## Ti(CH3)Cl3 + CH3OH → Ti(CH3O)(CH3)Cl2 + HCl (gas-phase protonolysis)
r2SCAN-D4//ωB97X-D3(BJ) results
remark: the same calculation in ωB97M-V missed its lab check on activation energies
enthalpy of activation at 298 K (singlet pathway, from separated reactants): 5.6 kJ/mol

## the gas-phase abstraction Zn(CH3)2 + O → Zn(CH2)(CH3) + OH
PBE0-D3(BJ)//ωB97X-D3(BJ) results
remark: the same calculation in ωB97M-V missed its lab check on activation energies; the saddle lies below the separated products
ΔH‡(298 K) relative to separated reactants on the triplet surface: -65.3 kJ/mol